When InP(110) + 10.9 I/nm² (adsorbed on the bare surface) (1.47 nm² slab cell) is calculated with HSE06//r2SCAN+rVV10 (remark: a rebuilt layer, which a real surface needn't reach; r2SCAN+rVV10 missed its lab check on level shifts), the vacuum-level shift ΔE_vac from the unmodified surface, with the slab-interior potential as reference is 1.35 eV.

When reconstructed NH2-bearing α-cristobalite SiO2(101) carrying 3.7 adsorbed HCl per nm² (1.63 nm² slab cell) is calculated with r2SCAN+rVV10 (remark: the surface is metastable, as it has a lower form), the vacuum-level shift ΔE_vac from the unmodified surface, with the slab-interior potential as reference is 1.79 eV.

We ran rev-vdW-DF2//r2SCAN+rVV10 on AlN(10-10), with one F on each top Al and one H on each top N, after replacing 2.2 N per nm² by 3 F each (0.93 nm² cell) (remark: a rebuilt layer, which a real surface needn't reach) and found that its vacuum-level shift ΔE_vac from the unmodified surface, with the slab-interior potential as reference is 0.27 eV.